At the PBEsol level, a Pd_Fe center in full-Heusler Co2FeSi (1 in 8) shows a substitution energy of 0.35 eV.